Calculated properties

When the reaction Al(CH3CH(CH2)CH3)2(acac)* → Al(CH3CH(CH2)CH3)2* + acac* on Al-terminated RuAl(100) (acac: acetylacetonate) is calculated with harmonic transition-state theory on r2SCAN+rVV10//rev-vdW-DF2 (remark: the same calculation in rev-vdW-DF2 missed its lab check on barriers; a lower path, on which other bonds change too, may exist; a much lower path may exist; no saddle, and the path may rise further), the log10 of the forward rate constant in s⁻¹ (200 °C) is -16.4, the log10 of the forward rate constant in s⁻¹ (300 °C) is -11.0, the log10 of the forward rate constant in s⁻¹ (400 °C) is -7.1, the log10 of the backward rate constant in s⁻¹ (300 °C, per site at unit coverages) is 3.4 and the log10 of the reaction probability per collision from the gas (300 °C) is -6.5. When W–Cl bond cleavage in adsorbed WCl, leaving W* and Cl*, on tetragonal WSi2(112) with Si termination is calculated with harmonic transition-state theory on rev-vdW-DF2 (remark: this method missed its lab check on barriers), the log10 of the forward rate constant in s⁻¹ (200 °C) is -2.3, the log10 of the forward rate constant in s⁻¹ (300 °C) is 0.3, the log10 of the forward rate constant in s⁻¹ (400 °C) is 2.1 and the log10 of the backward rate constant in s⁻¹ (300 °C, per site at unit coverages) is 8.9. When CH3C(O)CC(CH)O* + O* → CH2C(O)CC(CH)O* + OH* on Mo(110) is calculated with harmonic transition-state theory on RPBE//rev-vdW-DF2, the log10 of the forward rate constant in s⁻¹ (200 °C, per site at unit coverages) is -3.4, the log10 of the forward rate constant in s⁻¹ (300 °C, per site at unit coverages) is -0.6, the log10 of the forward rate constant in s⁻¹ (400 °C, per site at unit coverages) is 1.3 and the log10 of the backward rate constant in s⁻¹ (300 °C, per site at unit coverages) is 10.3. We ran harmonic transition-state theory on r2SCAN+rVV10//rev-vdW-DF2 on the reaction cyclo[CH(O)CH2CH2CHCHCH]* → chd* + O* on W(110) (chd: 1,3-cyclohexadiene) (remark: the same calculation in rev-vdW-DF2 missed its lab check on barriers) and found that its log10 of the forward rate constant in s⁻¹ (200 °C) is 10.4, its log10 of the forward rate constant in s⁻¹ (300 °C) is 11.0, its log10 of the forward rate constant in s⁻¹ (400 °C) is 11.3 and its log10 of the backward rate constant in s⁻¹ (300 °C, per site at unit coverages) is -3.8.